With DFT (LDA), we obtain for a neutral Mg-site vacancy (site 2 of 4) in tetragonal Mg₉In₂Sn (P4/mmm) (24-atom cell) a density of states within about 0.4 eV of the Fermi level of 0.393 states/eV per atom.
Calculations on tetragonal BaIn₂Te₄ (P4/nbm) with DFT-HSE06 yield a volume of 38.5 Å³/atom.
With r2SCAN+SOC, we obtain for a neutral Te-site vacancy (site 2 of 2) in rhombohedral La₄AsTe₃ (R3̄m) (32-atom cell, from the pure elements) (remark: doubtful: it includes the strain energy of another functional's geometry) a formation energy of 4.39 eV.
Calculations on a vanadium substitutional on Zn in 2H-zinc sulfide (1 in 24) with DFT-HSE06 yield a calculated gap between filled and empty levels of 2.028 eV, a net spin moment of the cell of 3 μB and a largest spin moment on one atom of 2.545 μB.
Calculations on the (1 0 0) surface plane of tetragonal Co₂NiCu (I4̄m2) (7.0 Å film) with DFT-PBEsol yield a mean distance to the nearest neighbour of 2.394 Å, a distance between the film's outermost nuclei of 5.376 Å and a shortest distance between two atoms of 2.363 Å.
With DFT (LDA), we obtain for a P substitutional on N (site 2 of 5) in trigonal In₃Ga₃N₅As (P3m1) (1 in 20) (remark: doubtful: it includes the strain energy of another functional's geometry) a substitution energy of 1.47 eV.
Calculations on N substituting for C (4-fold site) in GeSi3C3Sn (Amm2) (1 in 12) with r2SCAN-L (remark: doubtful: it includes the strain energy of another functional's geometry) yield a substitution energy of -1.36 eV.
Calculations on a Pb substitutional on Si (4-fold site) in tetragonal La₂Au₄GaSi₃ (P4̄m2) (1 in 12) with r2SCAN+rVV10 yield a substitution energy of 0.56 eV.
Calculations on monoclinic CrFe₅Ni₆ (C2/m) with PET-OMat-S (machine-learned potential) yield a bulk modulus of 165 GPa.
With DFT (LDA), we obtain for a N substitutional on C (site 1 of 2) in hexagonal Ti₄C₃Bi (P6₃/mmc) (4.17% N) a density of states within about 0.4 eV of the Fermi level of 0.496 states/eV per atom.
Calculations on rhombohedral RbNaLiAsCl₆ (R3) with DFT-HSE06 yield a mean electron effective mass of 1.24 m_e.
With DFT-r2SCAN, we obtain for the (1 0 0) surface plane of tetragonal LaRhNiSnAs (P4/nmm) (6.4 Å film) (remark: doubtful: the cell's symmetry or starting geometry may have kept it from a lower structure) a surface energy of 1.11 J/m2.
With DFT-HSE06, we obtain for a neutral Ru-on-Pd antisite in RuPdGaAl (Pmmm) (32-atom cell, from the pure elements) (remark: doubtful: it includes the strain energy of another functional's geometry) a formation energy of 0.09 eV.
With HSE06@PBE, we obtain for the (112̄0) surface plane of rhombohedral AgF₂H (R3̄m) (7.4 Å film) a calculated smallest direct gap of 3.967 eV.
With DFT-r2SCAN, we obtain for the (1 1 1) surface plane of β-cobalt (14.0 Å film) a density of states within about 0.2 eV of the Fermi level of 0.688 states/eV per atom, a spin polarisation near the Fermi level of -63.07 % and a largest spin moment on one atom of 1.961 μB.
With DFT-r2SCAN, we obtain for orthorhombic Ti₂NbB₄ (Immm) a density of states within about 0.2 eV of the Fermi level of 0.285 states/eV per atom.
With DFT-PBEsol, we obtain for the (0 0 1) surface plane of cubic CaMnF₆ (Fm3̄m) (4.0 Å film) a net magnetic moment of 0.38 μB/atom.
With DFT-PBEsol, we obtain for tetragonal BaCaLa (P4/nmm) a lowest optical phonon at the zone centre (negative if imaginary) of 28.70 cm⁻¹.
Calculations on a Zr substitutional on Y in trigonal Mg₃Y₃RhCuZn (P3) (1 in 9) with MACE-MPA-0 (machine-learned potential) yield a substitution energy of 0.57 eV.
Calculations on Sn substituting for Ga in Mn4Co5Ga (P4/mmm) (1 in 4) with DFT-r2SCAN yield a density of states within about 0.4 eV of the Fermi level of 0.719 states/eV per atom, a spin polarisation near the Fermi level of 50.37 %, a net spin moment of the cell of 68.69 μB and a largest spin moment on one atom of 3.246 μB.
Calculations on a Cl substitutional on S in a sheet of strontium dithionate (12.5% Cl) with WC (remark: doubtful) yield a calculated widest gap near the Fermi level of 2.448 eV.
Calculations on a neutral La vacancy (site 4 of 5) in La12AgAl3 (P4/mmm) (32-atom cell) with mTASK yield a density of states within about 0.4 eV of the Fermi level of 0.958 states/eV per atom.
With DFT-PBEsol, we obtain for a Bi substitutional on Ir in NiAs-type IrSn (5.56% Bi) a density of states within about 0.4 eV of the Fermi level of 0.464 states/eV per atom.
Calculations on the neutral Se self-interstitial in orthorhombic Hg₄ZnSe₂Te₃ (Imm2) (30-atom cell, from the pure elements) with DFT-PBEsol yield a formation energy of 0.82 eV.